Simulation summary

## InGa$_2$N$_2$As [#156], (10$\bar{1}$0) plane strained biaxially by +1.2%
PBEsol results
remark: without LO-TO splitting
ω$_{max}$(Γ): 611 cm⁻¹

## Ga$_3$BNSb$_3$ [#38]
PET-OMAD-S (machine-learned potential) results
remark: without LO-TO splitting
ω$_{max}$(Γ): 605 cm⁻¹

## Zr3S2Se4 [R3], -1% uniaxial strain along [0001]
HSE06+D3 results
remark: without LO-TO splitting
ω$_{max}$(Γ): 313 cm⁻¹

## LaLuCo$_2$Si$_2$ [#74]
PBEsol results
remark: without LO-TO splitting
ω$_{max}$(Γ): 385 cm⁻¹

## YCuPdIn [#216]
r²SCAN results
remark: without LO-TO splitting
ω$_{max}$(Γ): 179 cm⁻¹

## Li2CdSnBr6 [R3], +1.5% biaxial strain in the (10-10) plane
MACE-MPA-0 (machine-learned potential) results
remark: without LO-TO splitting
ω$_{max}$(Γ): 211 cm⁻¹

## MnNiGa [#194]
PET-OMat-S (machine-learned potential) results
remark: without LO-TO splitting
ω$_{max}$(Γ): 278 cm⁻¹

## rhombohedral dibismuth tritelluride
rVV10 results
remark: without LO-TO splitting
ω$_{max}$(Γ): 133 cm⁻¹
experiment: highest zone-centre phonon = 134 cm⁻¹ (single crystal, 298 K, A1g Raman mode, bulk, Raman spectroscopy)